DFT results

We ran r²SCAN+rVV10 with HSE06 band edges on orthorhombic antiperovskite Sr3SiO(100) contacted by C15 YRh2(110) (remark: this method failed a lab check: a barrier's change between two metals on one substrate) and found that its n-type Schottky barrier height is 0.64 eV and its p-type Schottky barrier height is 0.04 eV.
When V3Ir/Si(110) is calculated with r²SCAN with HSE06 band edges (remark: this method failed its lab check), the n-type Schottky barrier height is 0.64 eV and the p-type Schottky barrier height is 0.48 eV.
When the amorphous Ga0.9Ca0.1O1.45/GaN insulator-semiconductor interface is calculated with r²SCAN with hybrid band edges (remark: a learned potential made the glass; this method failed a lab check: barrier for electrons), the conduction band offset (CBO, barrier for electrons) is 0.404 eV.
When layered LiNbO2(0001) contacted by orthorhombic Ni3B(010) is calculated with r²SCAN+rVV10 with HSE06 band edges (remark: this method failed a lab check: a barrier's change between two metals on one substrate), the n-type Schottky barrier height is 1.94 eV and the p-type Schottky barrier height is 0.42 eV.
We ran r²SCAN with HSE06 band edges on MoN/ZnO(10-10) (remark: this method failed its lab check) and found that its n-type Schottky barrier height is 0.30 eV and its p-type Schottky barrier height is 2.20 eV.
We ran r²SCAN with HSE06 band edges on TaSi2/Si(001), with Ca segregated at the interface (remark: this method failed its lab check) and found that its n-type Schottky barrier height is 0.30 eV and its p-type Schottky barrier height is 0.82 eV.
We ran r²SCAN+rVV10 with HSE06 band edges on perovskite LaLuO3(100) contacted by ZrSi2-type HfGe2(021) (remark: this method failed a lab check: a barrier's change between two metals on one substrate) and found that its n-type Schottky barrier height is 3.25 eV and its p-type Schottky barrier height is 3.31 eV.
We ran r²SCAN+rVV10 with HSE06 band edges on cubic PtP2(100) contacted by tetragonal FePt(001) (remark: this method failed a lab check: a barrier's change between two metals on one substrate) and found that its n-type Schottky barrier height is 0.99 eV and its p-type Schottky barrier height is 0.77 eV.
We ran r²SCAN with HSE06 band edges on HfPd3/GaN(000-1) (remark: this method failed its lab check) and found that its n-type Schottky barrier height is 0.69 eV and its p-type Schottky barrier height is 2.46 eV.
We ran r²SCAN with HSE06 band edges on Nb6C5/β-Ga2O3(100) (remark: this method failed its lab check) and found that its n-type Schottky barrier height is 0.20 eV and its p-type Schottky barrier height is 3.99 eV.
When Ag(001) bonded to B2O3(01−11) is calculated with r²SCAN+rVV10 with HSE06 band edges, the n-type Schottky barrier height is 2.69 eV.
We ran r²SCAN with HSE06 band edges on TiIr/SiGe(001) (remark: this method failed its lab check) and found that its n-type Schottky barrier height is 0.57 eV and its p-type Schottky barrier height is 0.46 eV.
We ran r²SCAN with HSE06 band edges on PdCu on AlN(000-1) (remark: this method failed its lab check) and found that its n-type Schottky barrier height is 4.09 eV and its p-type Schottky barrier height is 1.51 eV.
We ran r²SCAN with HSE06 band edges on Ca2N/AlGaAs2(110) (remark: this method failed its lab check) and found that its n-type Schottky barrier height is 0.72 eV and its p-type Schottky barrier height is 1.02 eV.
We ran r²SCAN with HSE06 band edges on Zn/3C-SiC(001) (remark: this method failed its lab check) and found that its n-type Schottky barrier height is 0.18 eV and its p-type Schottky barrier height is 2.04 eV.
We ran r²SCAN with HSE06 band edges on W/AlAs(110) (remark: this method failed a lab check: a barrier's change between two contacts on one III–V crystal; this method failed a lab check: a barrier's change between two nitrides or other such compounds on Si or Ge) and found that its n-type Schottky barrier height is 0.58 eV and its p-type Schottky barrier height is 1.42 eV.